DFT results

## bixbyite In2O3 (Ia-3), Se on O's site, net spin 0 μB at charge +2 and 1 μB at charge +1
DFT-HSE06 results
remark: one charge is never the lowest (negative U); the host also self-traps holes; such energies were too low in their lab check
vertical emission energy if radiative (hole capture at charge +1): 0.17 eV

## zinc-blende CdTe (F-43m), substitutional Zr on the Cd site, net magnetization 0 μB (q = +2), 1 μB (q = +1)
DFT-r2SCAN results
remark: such energies were too low in their lab check
vertical emission energy if radiative (electron capture at charge +2): 0.24 eV
vertical photoionization energy (electron release from charge +1): 0.66 eV
vertical emission energy if radiative (hole capture at charge +1): 0.51 eV
vertical photoionization energy (hole release from charge +2): 0.93 eV

## wurtzite AlN (P63mc), N self-interstitial, net magnetization 0 μB (q = +3), 1 μB (q = +2)
DD-r²SCAN results
remark: such values missed their lab check
vertical emission energy if radiative (electron capture at charge +3): 4.39 eV
vertical photoionization energy (hole release from charge +3): 2.26 eV

## α-quartz SiO2, substitutional F on the O site next to substitutional Hf on the Si site, spin-polarized, total moment 1 μB at charge state 0 and 0 μB at charge state -1, not the lowest-energy structure but a metastable one at charge state -1
HISS results
remark: it has rearranged away from the named sites; one charge is never the lowest (negative U); such values missed their lab check
vertical emission energy if radiative (electron capture at charge 0): 1.48 eV
vertical photoionization energy (electron release from charge -1): 5.57 eV
vertical emission energy if radiative (hole capture at charge -1): 3.40 eV
vertical photoionization energy (hole release from charge 0): 7.50 eV

## monoclinic ZnGaInO4 (P2/m), substitutional N on the O site next to a Zn vacancy defect, cations ordered, O site, first shell of 2 Ga + 2 Zn with mean distance 1.99 Å, m_tot = 1 μB at q = +2 and 2 μB at q = +1, metastable (not lowest-energy) state at q = +2
DD-r²SCAN results
remark: the same atoms are lower as another defect; such values missed their lab check
vertical emission energy if radiative (electron capture at charge +2): 0.46 eV
vertical photoionization energy (electron release from charge +1): 4.05 eV
vertical photoionization energy (hole release from charge +2): 3.62 eV

## cubic AlAs, substitutional Ti on the Al site, net magnetization 1 μB (q = 0), 2 μB (q = -1)
HISS results
remark: such values missed their lab check
vertical emission energy if radiative (electron capture at charge 0): 0.49 eV
vertical photoionization energy (electron release from charge -1): 0.82 eV
vertical emission energy if radiative (hole capture at charge -1): 1.56 eV
vertical photoionization energy (hole release from charge 0): 1.89 eV

## beta-Ga2O3 (C2/m), Ca on Ga's site next to a vacancy of O, on the O site with 3 Ga neighbours at a mean 1.91 Å and the Ga site with 6 O neighbours at a mean 2.00 Å, net spin 0 μB at charge +1 and 1 μB at charge 0
DFT-r2SCAN results
remark: one charge is never the lowest (negative U); the host also self-traps holes; such energies were too low in their lab check
vertical emission energy if radiative (hole capture at charge 0): 0.63 eV

## cubic C (Fd-3m), Sc substitutional, net magnetization 0 μB (q = +1), 1 μB (q = 0)
DFT-r2SCAN results
remark: the spin is unsure; may be a broken-symmetry spin state; such energies were too low in their lab check
vertical emission energy if radiative (electron capture at charge +1): 3.84 eV
vertical photoionization energy (electron release from charge 0): 4.11 eV
vertical emission energy if radiative (hole capture at charge 0): 0.25 eV
vertical photoionization energy (hole release from charge +1): 0.52 eV

## 4H-SiC, substitutional Ge on the Si site next to a Si-on-C antisite, hk configuration, Si(h) and C(k) sites, total magnetic moment 1 μ_B for q = +1 and 0 μ_B for q = 0
DFT-HSE06 results
remark: the same atoms are lower as another defect; such energies were too low in their lab check
vertical emission energy if radiative (electron capture at charge +1): 2.48 eV
vertical photoionization energy (hole release from charge +1): 0.66 eV

## monoclinic HfO2 (P21/c), C on O's site next to Si on Hf's site, on the O site with 4 Hf neighbours at a mean 2.20 Å, net spin 0 μB at charge +2 and 1 μB at charge +1, in a metastable form at charge +2
DFT-r2SCAN results
remark: it has rearranged away from the named sites; one charge is never the lowest (negative U); the host also self-traps holes; such energies were too low in their lab check
vertical emission energy if radiative (hole capture at charge +1): 0.43 eV
vertical photoionization energy (hole release from charge +2): 2.76 eV

## alpha-quartz GeO2 (P3121), S on O's site, net spin 0 μB at charge +2 and 1 μB at charge +1, in a metastable form at charge +1
DD-r²SCAN results
remark: it has rearranged away from the named sites; the same atoms are lower as another defect; such values missed their lab check
vertical emission energy if radiative (electron capture at charge +2): 1.75 eV
vertical photoionization energy (electron release from charge +1): 5.57 eV
vertical emission energy if radiative (hole capture at charge +1): 2.26 eV
vertical photoionization energy (hole release from charge +2): 6.08 eV

## alpha-Al2O3, substitutional W on the Al site, net magnetization 0 μB (q = +3), 1 μB (q = +2)
DFT-r2SCAN results
remark: a lower state was found; such energies were too low in their lab check
vertical emission energy if radiative (electron capture at charge +3): 4.30 eV
vertical photoionization energy (electron release from charge +2): 6.61 eV
vertical emission energy if radiative (hole capture at charge +2): 0.54 eV
vertical photoionization energy (hole release from charge +3): 2.85 eV

## HfSiO4 (I41/amd), Cu on Hf's site, net spin 4 μB at charge +1 and 3 μB at charge 0
DFT-HSE06 results
remark: the same atoms are lower as another defect; the spin is unsure; such energies were too low in their lab check
vertical emission energy if radiative (electron capture at charge +1): 5.56 eV
vertical photoionization energy (hole release from charge +1): 1.69 eV

## rutile SnO2 (P42/mnm), substitutional C on the O site, spin-polarized, total moment 1 μB at charge state +5 and 0 μB at charge state +4, not the lowest-energy structure but a metastable one at charge state +5
DFT-HSE06 results
remark: it has rearranged away from the named sites; one charge is never the lowest (negative U); the same atoms are lower as another defect; a lower electronic state was found; an unsure charge correction; such energies were too low in their lab check
vertical emission energy if radiative (electron capture at charge +5): 0.87 eV
vertical photoionization energy (hole release from charge +5): 1.99 eV

## ordered Hf0.5Zr0.5O2 (Pc), substitutional Y on the Zr site next to H in an interstitial position, spin-polarized, total moment 1 μB at charge state +1 and 0 μB at charge state 0, not the lowest-energy structure but a metastable one at charge state 0
DFT-HSE06 results
remark: the same atoms are lower as another defect; such energies were too low in their lab check
vertical emission energy if radiative (electron capture at charge +1): 3.73 eV

## zinc-blende InP (F-43m), Bi on In's site, net spin 1 μB at charge +1 and 0 μB at charge 0
DD-r²SCAN results
remark: such values missed their lab check
vertical emission energy if radiative (electron capture at charge +1): 0.56 eV
vertical photoionization energy (electron release from charge 0): 0.86 eV
vertical emission energy if radiative (hole capture at charge 0): 0.62 eV
vertical photoionization energy (hole release from charge +1): 0.92 eV